DFT results

| compound | space group | functional | result |
|---|---|---|---|
| C14H26AuF6N10Ni2O4P | P-1 | r²SCAN+rVV10 | electron effective mass for density of states calculations 19 m₀; effective conduction band density of states (300 K) 2.1e+21 cm^-3; energy offset of the next same-spin conduction band 0.33 eV; m_h* 10 m₀; m_h* (DOS) 6.1 m₀; effective density of states in the valence band at 300 K 3.8e+20 cm^-3 |
| RbCuPaS3 | Cmcm, orthorhombic | r²SCAN+rVV10 | electron effective mass for density of states calculations 9.1 m₀; effective conduction band density of states (300 K) 6.9e+20 cm^-3; energy offset of the next same-spin conduction band 0.00 eV; m_h* 39 m₀; m_h* (DOS) 22 m₀; effective density of states in the valence band at 300 K 2.6e+21 cm^-3 |
| Li3YNp2Se6 | C2/m, monoclinic | r2SCAN meta-GGA | electron effective mass for density of states calculations 0.64 m₀; effective conduction band density of states (300 K) 1.3e+19 cm^-3; energy offset of the next same-spin conduction band 0.47 eV; spin splitting between the conduction band edges 0.41 eV; m_h* 0.93 m₀; m_h* (DOS) 1.8 m₀ |
| AgMnBr3 | C2/m, monoclinic | r²SCAN+U+rVV10 | electron effective mass for density of states calculations 0.34 m₀; effective conduction band density of states (300 K) 5e+18 cm^-3; energy offset of the next same-spin conduction band 0.53 eV; m_h* 1.7 m₀; m_h* (DOS) 2.5 m₀; effective density of states in the valence band at 300 K 9.9e+19 cm^-3 |
| UIBr6 | C2/m, monoclinic | r²SCAN+rVV10 | electron effective mass for density of states calculations 3.5 m₀; effective conduction band density of states (300 K) 1.6e+20 cm^-3; energy offset of the next same-spin conduction band 0.06 eV; spin splitting between the conduction band edges 0.31 eV; m_h* (DOS) 17 m₀; effective density of states in the valence band at 300 K 1.7e+21 cm^-3 |
| ScAl2CON | R-3m, rhombohedral | r2SCAN meta-GGA | electron effective mass for density of states calculations 3.2 m₀; effective conduction band density of states (300 K) 1.4e+20 cm^-3; ΔE to next CB 0.12 eV; m_h* 0.59 m₀; m_h* (DOS) 1.7 m₀; effective density of states in the valence band at 300 K 5.6e+19 cm^-3 |
| MnInF6 | P-1 | r²SCAN+U | electron effective mass for density of states calculations 4.9 m₀; effective conduction band density of states (300 K) 2.8e+20 cm^-3; energy offset of the next same-spin conduction band 3.88 eV; spin splitting between the conduction band edges 2.03 eV; m_h* 2.6 m₀; m_h* (DOS) 1.8 m₀ |
| Ag4ZrS4 | I-42m, tetragonal | r2SCAN meta-GGA | electron effective mass for density of states calculations 0.49 m₀; effective conduction band density of states (300 K) 8.7e+18 cm^-3; ΔE to next CB 1.15 eV; m_h* 1.9 m₀; m_h* (DOS) 4.9 m₀; effective density of states in the valence band at 300 K 2.7e+20 cm^-3 |
| C15H13N3O4 | P21 | r²SCAN+rVV10 | electron effective mass for density of states calculations 7.1 m₀; effective conduction band density of states (300 K) 4.8e+20 cm^-3; ΔE to next CB 0.00 eV; m_h* 13 m₀; m_h* (DOS) 8.6 m₀; effective density of states in the valence band at 300 K 6.4e+20 cm^-3 |
| In2Te2Se | I4_1md, tetragonal | r²SCAN+rVV10 | electron effective mass for density of states calculations 0.33 m₀; effective conduction band density of states (300 K) 4.7e+18 cm^-3; ΔE to next CB 0.18 eV; m_h* 0.51 m₀; m_h* (DOS) 1.4 m₀; effective density of states in the valence band at 300 K 4.3e+19 cm^-3 |
| C20H10La2O18 | P-1, triclinic | r²SCAN+rVV10 | electron effective mass for density of states calculations 6.7 m₀; effective conduction band density of states (300 K) 4.4e+20 cm^-3; ΔE to next CB 0.16 eV; m_h* 6.0 m₀; m_h* (DOS) 10 m₀; effective density of states in the valence band at 300 K 8.4e+20 cm^-3 |
| MgGa4S7 | Pmn21 | r2SCAN meta-GGA | electron effective mass for density of states calculations 0.32 m₀; effective conduction band density of states (300 K) 4.6e+18 cm^-3; ΔE to next CB 0.62 eV; m_h* 1.6 m₀; m_h* (DOS) 5.0 m₀; effective density of states in the valence band at 300 K 2.8e+20 cm^-3 |